Calculations on an O atom (in C5MoO5; bonded to C; one of 5 alike) of reacted Mo(CO)6 (split into C5MoO5 (on Co and Si) and CO (on Co)) on CoSi2(111) (bare, Si-Co-Si termination) (θ = 0.91 nm⁻²) with r2SCAN ΔSCF on r2SCAN+rVV10 geometries (remark: not checked against measurements; other products may be lower) yield an initial-state part of the O 1s shift (relative to O bonded to C in gaseous hexacarbonylmolybdenum, after adding the adsorbate-free surface's work function) of 0.12 eV.
With r2SCAN ΔSCF on r2SCAN+rVV10 geometries, we obtain for an O atom (bonded to C; one of 3 alike) of intact adsorbed Mo(CO)6 on pristine molybdenum (110) substrate (θ = 0.89 nm⁻²) (remark: not checked against measurements; partly dissociated, with a bond stretched by over 18%) an initial-state part of the O 1s shift (relative to O bonded to C in gaseous hexacarbonylmolybdenum, after adding the adsorbate-free surface's work function) of -0.35 eV.
Calculations on an O atom (bonded to 1 Si at 1.61 Å and 1 Al at 1.74 Å with an angle of 168°; 3.3 Å from the defect's centre; 1.2 Å into the amorphous Al2O3 from the interface) at a Si dangling bond (backed by three Si) (charge 0; spin moment 1 μB; 0.6 Å into the Si from the interface) in a stack of Si(001)–Al2O3 interface with PBEsol ΔSCF on HSE06 geometries (remark: atoms' shifts narrowly missed their lab check; one small model of the interface) yield an initial-state part of the O 1s shift (relative to the mean line inside the amorphous Al2O3 without the defect) of -0.36 eV and a final-state (screening) part of the O 1s shift (relative to the mean line inside the amorphous Al2O3 without the defect) of -0.71 eV.
Calculations on an O atom (in ClMoO2; bonded to Mo) of the adsorbed product of the step MoO2Cl2 → MoO2Cl* + Cl* on clean rutile SnO2(110) (θ = 0.78 nm⁻²) with r2SCAN ΔSCF on r2SCAN+rVV10 geometries (remark: not checked against measurements; the product may have lower forms) yield an initial-state part of the O 1s shift (relative to O bonded to Mo in gaseous MoO2Cl2) of 0.76 eV.
With PBEsol ΔSCF on HSE06 geometries, we obtain for an O atom (bonded to 2 Si at 1.61 to 1.63 Å with an angle of 166°; 1.6 Å from the defect's centre; 0.4 Å into the amorphous SiO2 from the interface) at a Si dangling bond (backed by two Si and one O) (charge 0; spin moment 1 μB; 0.8 Å into the Si from the interface) in a stack of SiO2/Si(001) (biaxial strain: 1.5%, compressive) (remark: atoms' shifts narrowly missed their lab check; one small model of the interface) an initial-state part of the O 1s shift (relative to the mean line inside the amorphous SiO2 without the defect) of 0.20 eV and a final-state (screening) part of the O 1s shift (relative to the mean line inside the amorphous SiO2 without the defect) of -1.22 eV.
Calculations on an O atom (bonded to H and O) of intact adsorbed H2O2 on clean (100) surface of silicon with p(2×2) ordering of buckled dimers (θ = 0.85 nm⁻²) with r2SCAN ΔSCF on r2SCAN+rVV10 geometries (remark: not checked against measurements; at best metastable, as a reacted form is lower) yield an initial-state part of the O 1s shift (relative to O bonded to H and O in gaseous H2O2) of 1.48 eV.
With PBEsol ΔSCF on HSE06 geometries, we obtain for an O atom (bonded to 2 Si at 1.63 to 1.65 Å with an angle of 121°; 3.4 Å from the defect's centre; 1.8 Å into the Si from the interface) at a Si dangling bond (backed by three Si, a model of the Pb1 centre) (charge 0; spin moment 1 μB; 1.1 Å into the Si from the interface) in a stack of Si4O5N2 on Si(001) (remark: atoms' shifts narrowly missed their lab check; one small model of the interface; includes this model's interface dipole) an initial-state part of the O 1s shift (relative to the mean line inside the amorphous Si4O5N2 without the defect) of -0.25 eV and a final-state (screening) part of the O 1s shift (relative to the mean line inside the amorphous Si4O5N2 without the defect) of -1.20 eV.
Calculations on an O atom (in Cl3HOW; bonded to H and W) of the adsorbed product of the step O-WCl4* + H2O → O-WCl3(OH)* + HCl (earlier: WCl5 binds at O-H and loses Cl as HCl) on α-cristobalite SiO2(101) with 4.9 single silanols per nm² (coverage 0.61 per nm²) with r2SCAN ΔSCF on r2SCAN+rVV10 geometries (remark: its lab check passed, but had no case like this; the product may have lower forms) yield an initial-state part of the O 1s shift (relative to the substrate's own line) of 0.79 eV.
With r2SCAN ΔSCF on r2SCAN+rVV10 geometries, we obtain for an O atom (bonded to Mo) of intact adsorbed MoO2Cl2 on bare amorphous InGaZnO4 (coverage 0.86 per nm²) (remark: not checked against measurements; one small patch, and a learned potential made the glass; partly dissociated, with a bond stretched by over 18%; at best metastable, as a reacted form is lower) an initial-state part of the O 1s shift (relative to O bonded to Mo in gaseous MoO2Cl2) of 0.38 eV.
With PBEsol ΔSCF on HSE06 geometries, we obtain for an O atom (bonded to 1 Al at 1.84 Å and 2 Hf at 2.08 to 2.12 Å; 2.8 Å from the defect's centre; 1.7 Å into the amorphous HfO2 from the interface) at an O vacancy (charge +1; spin moment 1 μB; 3.1 Å into the amorphous HfO2 from the interface) in a stack of a-HfO2 on a-Al2O3 (remark: atoms' shifts narrowly missed their lab check; one small model of the interface) an initial-state part of the O 1s shift (relative to the same atom without the defect) of 0.36 eV and a final-state (screening) part of the O 1s shift (relative to the same atom without the defect) of -0.12 eV.
Calculations on an O atom (bonded to C; one of 4 alike) of intact adsorbed Cr(CO)6 on pristine NiAl(110) (θ = 1.08 nm⁻²) with r2SCAN ΔSCF on r2SCAN+rVV10 geometries (remark: not checked against measurements; at best metastable, as a reacted form is lower) yield an initial-state part of the O 1s shift (relative to O bonded to C in gaseous Cr(CO)6, after adding the adsorbate-free surface's work function) of 0.12 eV.
With r2SCAN ΔSCF, we obtain for C on O's site next to Ga on In's site in bixbyite In2O3 (Ia-3) (charge +2, on the In site with 6 O at 2.13 to 2.23 Å, atom: O with 1 C at 1.28 Å and 2 In at 2.26 to 2.40 Å, 1.3 Å from the defect) (remark: such values missed their lab check) an initial-state part of the O 1s shift (relative to the perfect crystal) of 2.73 eV.
Calculations on an O atom (in C5HF6O2; bonded to C, and to Hf of the surface; one of 2 alike) of reacted hexafluoroacetylacetone (enol) (split into C5HF6O2 (on Hf) and H (on O)) on bare monoclinic-phase HfO2 (-111) substrate (θ = 0.76 nm⁻²) with r2SCAN ΔSCF on r2SCAN+rVV10 geometries (remark: not checked against measurements; other products may be lower) yield an initial-state part of the O 1s shift (relative to O bonded to C in gaseous Hhfac) of -0.12 eV.
Calculations on an O atom (bonded to O and Al of the surface) of adsorbed atomic O on clean a-Al2O3 slab (θ = 0.90 nm⁻²) with r2SCAN ΔSCF on r2SCAN+rVV10 geometries (remark: not checked against measurements; one small patch, and a learned potential made the glass) yield an initial-state part of the O 1s shift (relative to O bonded to 2 H in gaseous H2O) of 0.45 eV.
With r2SCAN ΔSCF on r2SCAN+rVV10 geometries, we obtain for an O atom (in O2; bonded to O, and to Si of the surface; accepting an H bond from N) of reacted O3 (split into O2 (on Si) and H2NO (with NH2 from the slab, with no bond to the surface)) on Si3N4(0001) (β phase, NH2: 6.0 nm⁻², NH: 6.0 nm⁻²) (θ = 0.67 nm⁻²) (remark: not checked against measurements; other products may be lower) an initial-state part of the O 1s shift (relative to O bonded to O in gaseous O3) of -2.66 eV.
Calculations on an O atom (bonded to 2 Ga at 1.81 to 1.82 Å with an angle of 112°; 1.8 Å from the defect's centre; 3.9 Å into the amorphous InGaZnO4 from the interface) at a Ga vacancy with added H (charge +1; spin moment 1 μB; 2.8 Å into the amorphous InGaZnO4 from the interface) in a stack of a-SiO2 on a-InGaZnO4 with PBEsol ΔSCF on HSE06 geometries (remark: atoms' shifts narrowly missed their lab check; one small model of the interface; includes a wider rearrangement of the stack) yield an initial-state part of the O 1s shift (relative to the same atom without the defect) of -0.88 eV and a final-state (screening) part of the O 1s shift (relative to the same atom without the defect) of -0.23 eV.
Calculations on an O atom (bonded to H and C, and to Mg of the surface; donating an H bond to O) of intact adsorbed acetylacetone (enol) on pristine MgO(100) (θ = 0.71 nm⁻²) with r2SCAN ΔSCF on r2SCAN+rVV10 geometries (remark: not checked against measurements; at best metastable, as a reacted form is lower) yield an initial-state part of the O 1s shift (relative to O bonded to H and C in gaseous Hacac) of 0.95 eV.
Calculations on an O atom (in O2; bonded to O, and to Si of the surface; one of 2 alike) of reacted O2 (inserted into a surface Si-Si bond) on H/Si0.5Ge0.5(100)-(2×1) with two H per dimer, one on each atom (θ = 0.82 nm⁻²) with r2SCAN ΔSCF on r2SCAN+rVV10 geometries (remark: not checked against measurements; one random arrangement of the alloy; other products may be lower) yield an initial-state part of the O 1s shift (relative to O bonded to 2 H in gaseous H2O) of 1.50 eV.